Calculated properties

Calculations on a thallium dopant on an indium site in Ba2InReO6 (space group Fm-3m) (1 in 4) with r²SCAN+D3(BJ) yield an average DOS within approximately ±0.4 eV of the Fermi level of 0.151 states/eV per atom, a spin polarization P close to the Fermi level of 79.18 %, a net spin magnetisation per cell of 6 μ_B and a maximum atom-resolved spin moment of 1.684 μ_B. With HSE06, we obtain for a neutral Mo vacancy in Mo2RhPt (space group P4/mmm) (32-atom cell) an average DOS within approximately ±0.4 eV of the Fermi level of 0.519 states/eV per atom. Calculations on a neutral selenium vacancy defect (site 3 of 5) in ZrPt3Se5Te3 (space group P3m1) (36-atom cell) with HSE06 yield an average DOS within approximately ±0.4 eV of the Fermi level of 0.248 states/eV per atom. Calculations on In substituting for Pd (next to 4 Ag, 2 Nb and 6 Pd) in NbPd5Ag2 (space group I4/mmm) (1 in 20) with PBEsol (remark: doubtful: it relaxed to a cell whose proportions differ from the given one's by over 8%) yield an average DOS within approximately ±0.4 eV of the Fermi level of 0.495 states/eV per atom. Calculations on a tantalum dopant on a zirconium site in ZrMoS2Te2 (space group Cm) (16.7% Ta) with r²SCAN+D3(BJ) yield an average DOS within approximately ±0.4 eV of the Fermi level of 0.580 states/eV per atom. Calculations on Y3Cu2Al (space group P4/mmm) with HISS yield an average DOS within approximately ±0.4 eV of the Fermi level of 0.485 states/eV per atom. Calculations on Ca3Pt7Al2 (space group C2/m) with HSE06 yield an average DOS within approximately ±0.4 eV of the Fermi level of 0.312 states/eV per atom. With TASK, we obtain for a neutral gold vacancy defect (site 3 of 4) in Au4InSi (space group P-1) (36-atom cell) an average DOS within approximately ±0.4 eV of the Fermi level of 0.275 states/eV per atom. Calculations on a neutral barium vacancy defect (site 2 of 2) in Ba6Pt2PdAu (space group R3) (30-atom cell) with r2SCAN yield an average DOS within approximately ±0.4 eV of the Fermi level of 0.603 states/eV per atom. With PBEsol, we obtain for Ni2B (space group I4/mcm) an average DOS within approximately ±0.4 eV of the Fermi level of 0.648 states/eV per atom. With r²SCAN+D3(BJ)+SOC, we obtain for a barium dopant on a strontium site in Sr4SbAs (space group P4/mmm) (1 in 16) an average DOS within approximately ±0.4 eV of the Fermi level of 0.472 states/eV per atom. With r²SCAN+rVV10, we obtain for Ti2MnRh2CuGa2 (space group P-4m2) an average DOS within approximately ±0.4 eV of the Fermi level of 0.358 states/eV per atom.